Simulation summary

* LaAg2 in Imma, (121) surface: r²SCAN+rVV10 work function Φ 3.33 eV
* (103)-oriented CaPd2Ge2 surface in I4/mmm: r²SCAN+rVV10 work function Φ 4.07 eV
* (110)-oriented half-Heusler NbRuSb surface in F-43m: r²SCAN+rVV10 work function Φ 4.25 eV
* (101)-oriented Th2Al surface in I4/mcm: DFT (PBE) work function Φ 3.20 eV
* (0001)-oriented ThAu2 surface in P6/mmm: DFT (r2SCAN) work function Φ 3.93 eV
* (110)-oriented Ir2Si surface in Fm-3m: DFT (PBE) work function Φ 5.03 eV
* (001)-oriented NiTi2Te4 surface in C2/m: r²SCAN+rVV10 work function Φ 4.64 eV
* tetragonal WSi2 in I4/mmm, (001) surface: DFT (PBE) work function Φ 4.51 eV; vs experiment: WSi2 (I4/mmm): work function = 4.7 eV (approximate mid-value of reported values)